crystal	symmetry	functional	remark	mixing enthalpy with respect to I4/m Sr$_4$CaO$_5$ and I4/m Ba$_4$CaO$_5$ [meV/atom]
barium strontium calcium oxide (BaSr$_3$CaO$_5$)	No. 8	vdW-DF3-opt2	doubtful: the cell and its end members may not have kept one structure	20.51